Simulation summary

## the reaction CH2CHCC* → CHCHCC* + H* on Mo(110)
harmonic transition-state theory on optB88-vdW//rev-vdW-DF2 results
remark: the same calculation in rev-vdW-DF2 missed its lab check on barriers
log10(k1/s⁻¹), forward step, T = 200 °C: 8.5
log10(k1/s⁻¹), forward step, T = 300 °C: 9.4
log10(k1/s⁻¹), forward step, T = 400 °C: 10.0
log10 of the backward rate constant in site⁻¹ s⁻¹ at 300 °C and unit coverages: 5.6

## the reaction RuO(OH)* → RuO2* + H* on Ru(0001)
harmonic transition-state theory on r²SCAN+rVV10//rev-vdW-DF2 results
remark: the same calculation in rev-vdW-DF2 missed its lab check on barriers
log10(k1/s⁻¹), forward step, T = 200 °C: 3.2
log10(k1/s⁻¹), forward step, T = 300 °C: 5.0
log10(k1/s⁻¹), forward step, T = 400 °C: 6.2
log10 of the backward rate constant in site⁻¹ s⁻¹ at 300 °C and unit coverages: 3.9

## conversion of the ring species cyclo[C(CCHO)CCHCHCH]* to cyclo[C(CCO)CCHCHCH]* with release of H* onto Rh(211)
harmonic transition-state theory on RPBE//rev-vdW-DF2 results
log10(k1/s⁻¹), forward step, T = 200 °C: 7.0
log10(k1/s⁻¹), forward step, T = 300 °C: 8.1
log10(k1/s⁻¹), forward step, T = 400 °C: 9.0
log10 of the backward rate constant in site⁻¹ s⁻¹ at 300 °C and unit coverages: 4.5